Calculated properties

ωB97X-D3(BJ) gives gaseous Rh(PF3)2⁺ (singlet, cation of: bis(trifluorophosphine)rhodium) a zero-point energy of 0.622 eV.